Computed values

When IrIn2 (Fm-3m) (on the lattice of IrPb2) is calculated with GGA-PBEsol, the bulk modulus is 61 GPa.
We ran SevenNet-l3i5 (machine-learned potential) on MgCoSn2O6 (R3) and found that its bulk modulus is 138 GPa.
We ran GGA-PBEsol on FrCu3S2 (P-3m1) and found that its bulk modulus is 19 GPa.
When MnPd2PtNi4 (P4/mmm) is calculated with DFT-LDA, the bulk modulus is 219 GPa.
We ran r²SCAN on HgAsP (P3m1) (remark: doubtful: it relaxed to a cell whose proportions differ from the given one's by over 8%) and found that its bulk modulus is 25 GPa.
When VS (I41md) (on the lattice of NbS) is calculated with r²SCAN, the bulk modulus is 73 GPa.
When Zn3SiO2F6 (P-3m1) is calculated with SevenNet-l3i5+D3(BJ) (machine-learned potential), the bulk modulus is 46 GPa.
We ran MACE-MPA-0 (machine-learned potential) on Au4AgCuAl2 (R-3m) and found that its bulk modulus is 120 GPa.